First-principles data

* Si(100)-(2×1), with one NH2 and one H on each dimer, and every NH2 on the same side of the row, band of the bend of SiH bonded to three Si (4 modes per cell) at the reacting site after the step N-H* + MoO2Cl2 → N-MoO2Cl* + HCl, 1.2 nm² cell: rev-vdW-DF2 (remark: the product may have lower forms) harmonic wavenumber (intensity-weighted mean) 587 cm-1
* a-SiO2 surface at a coverage of 4.1 OH/nm², band of the Si-O stretch of O bonded to Hf and Si (the higher in wavenumber of 2 such; one mode per cell) at the reacting site after the step O-H* + O-Hf(NEtMe)3* → (O)2Hf(NEtMe)2* + HNEtMe (earlier: Hf(NEtMe)4 binds at O-H and loses NEtMe as HNEtMe), 1.5 nm² cell: PBEsol (remark: such values missed their lab check in r2SCAN+rVV10; one small patch, and a learned potential made the glass; the product may have lower forms) harmonic wavenumber 1009 cm-1
* (0001) surface of β-Si3N4 bearing 6.0 NH2 and 6.0 NH per square nanometer, band of the N-H stretch of NH bonded to two Si (one mode per cell) at the reacting site after the step N-H* + MoCl5 → N-MoCl4* + HCl, 1.5 nm² cell: rev-vdW-DF2 (remark: such values missed their lab check in r2SCAN+rVV10; the product may have lower forms) harmonic wavenumber 3369 cm-1
* θ-Al2O3 in C2/m, F on O's site next to interstitial H, charge 0, at a 3-fold site of O, C1 symmetry, local vibrational mode: the highest of 3, mainly a stretch of Al-H: HSE06 at r²SCAN's lattice (remark: rough, as the stretch pulls hard on its neighbours) harmonic wavenumber 1977 cm-1
* otherwise H-covered Ge(110), loss peak (mostly the Ge-H stretch of GeH bonded to three Ge) in the infrared difference spectrum (after less before, reacting groups only, field normal to the surface, 20 cm-1 line width) of the step PH3(g) → PH2* + H* (at two bonded surface atoms (bare Ge and bare Ge)), 1.4 nm² cell: r²SCAN+rVV10 (remark: the product may have lower forms) harmonic wavenumber 2019 cm-1
* otherwise H-covered 3C-SiC(001)-2×1, band of the bend of SiH bonded to two C and Si (the lower in wavenumber of 2 such; one mode per cell) at the reacting site before the step C2H2(g) → C2H2* (at the two atoms of one dimer (bare Si and bare Si)), 1.5 nm² cell: r²SCAN+rVV10 (remark: less sure, as it couples to atoms that were held) harmonic wavenumber 651 cm-1, harmonic wavenumber with D in place of H 486 cm-1
* bare monoclinic HfO2 (-111) slab, band of the rock of CH3 bonded to N (the highest in wavenumber of 3 such; one mode per cell) at the reacting site after the step SiMe3(NMe2) → SiMe3* + NMe2*, 1.3 nm² cell: PBEsol (remark: such values missed their lab check in r2SCAN+rVV10; the product may have lower forms) harmonic wavenumber 1156 cm-1